First-principles data

formula; system; theory; remark; energy with respect to bulk rutile (P42/mnm) and gas-phase H2O at 0 K [meV per cation]
unsupported (110) slab of rutile GeO2 (space group P42/mnm) containing 4 cation layers; 2×1 supercell, 5 H2O adsorbed on each surface per 36 Å² cell; r²SCAN+rVV10; not checked against measurements; -274.6
unsupported (101) slab of rutile TiO2 (space group P42/mnm) containing 6 cation layers; 2×1 supercell, 7 H2O adsorbed on each surface per 50 Å² cell; PBEsol on r²SCAN+rVV10 geometries; "not checked against measurements; these methods wrongly put other TiO2 phases below rutile"; -265.8